* cubic Laves phase TaCo2, Sb-on-Co substitution, substituted fraction x = 1/16: DFT (r2SCAN) lattice constant a 6.828 Å, mean distance from the doped site to its 6 nearest neighbours 2.500 Å, change in volume per atom 3.314 %
* Ba3FeNb2O9 in P-3m1, Hf substituting for Nb, 1 in 6: hybrid DFT (HSE06) (remark: doubtful: it includes the strain energy of another functional's geometry) substitution energy -1.41 eV